| crystal | symmetry | case | method | remark | Q_eff (Ti interstitial, ∥ c, 300 °C), formation plus migration [eV] |
|---|---|---|---|---|---|
| TiAl2 | Cmmm | Ti content 0.2 at.% above stoichiometry, b axis longer than a | RPBE + dilute-defect thermodynamics | the same calculation in r2SCAN missed its lab check on diffusion in compounds; a lower path may exist; may not be converged with the cell's size | 4.46 |